Compound; Case; Theory; Remark; Adsorption energy of the intact molecule, negative when bound [eV]
amorphous SiO2 with a methylated surface, used as a model of SiOCH, having 2.8 Si-CH3 and 1.4 OH per square nanometer; "RuO4 adsorbed on a full inhibitor layer of HCOOH (bound by HCOOH + OH* → CHO2* + H2O; 1.4 per nm²), A = 1.45 nm² per cell"; ωB97M-V//r²SCAN+rVV10; "not checked against measurements; one patch of a glass that a learned potential made; the slab may have a lower form"; -0.54
clean tungsten (110) surface; "triethylaluminium adsorbed on a full inhibitor layer of aniline (bound by aniline → C6H6N* + ½ H2; 2.0 per nm²), A = 1.48 nm² per cell"; optB88-vdW//r²SCAN+rVV10; "not checked against measurements; the inhibitors move aside, over an unknown barrier"; -2.03
amorphous Al2O3 surface bearing 7.2 OH groups per nm²; "H2 adsorbed on a full inhibitor layer of chlorotrimethylsilane (bound by SiMe3Cl + H* → SiC3H9* + HCl; 2.7 per nm²), A = 1.11 nm² per cell"; r²SCAN+rVV10; "this method missed its lab check on layers' densities and losses; one patch of a glass that a learned potential made; the slab has a lower form"; -0.07
amorphous Si3N4 with 4.3×10¹⁴ cm⁻² NH2 and 4.3×10¹⁴ cm⁻² NH; "tetrakis(dimethylamido)hafnium adsorbed on a full inhibitor layer of hexafluoroacetylacetone (enol) (bound by Hhfac + NH2* → C5HO2F6* + NH3; 1.7 per nm²), A = 1.16 nm² per cell"; HSE06-D3(BJ)//r²SCAN+rVV10; "not checked against measurements; one patch of a glass that a learned potential made; the slab has a lower form"; -0.59
clean ruthenium (0001) surface; "(cyclopentadienyl)tris(dimethylamido)hafnium adsorbed on a full inhibitor layer of pivalic acid (bound by tBuCOOH → C5H9O2* + ½ H2; 3.8 per nm²), A = 1.57 nm² per cell"; optB88-vdW//r²SCAN+rVV10; not checked against measurements; -0.83
amorphous HfO2 surface bearing 6.7 OH groups per nm²; "tricarbonyl(trimethylenemethane)ruthenium adsorbed on a full inhibitor layer of acetylacetone (enol) (bound by Hacac + OH* → C5H7O2* + H2O; 3.3 per nm²), less one molecule per cell,, A = 1.19 nm² per cell"; HSE06-D3(BJ)//r²SCAN+rVV10; "not checked against measurements; one patch of a glass that a learned potential made"; -0.56
clean copper (111) surface; "TaCl5 adsorbed on a full inhibitor layer of aniline (bound by aniline → C6H6N* + ½ H2; 5.4 per nm²), less one molecule per cell,, A = 1.48 nm² per cell"; r²SCAN+rVV10; not checked against measurements; -0.46
clean molybdenum (110) surface; "MoCl5 adsorbed on a full inhibitor layer of trimethoxy(phenyl)silane (bound by SiPh(OMe)3 → SiC9H13O3* + ½ H2; 1.3 per nm²), less one molecule per cell,, A = 1.54 nm² per cell"; rev-vdW-DF2//r²SCAN+rVV10; "not checked against measurements; a better pose may have been missed; the adsorbed precursor is ionized, so this holds only at about one per cell"; -1.00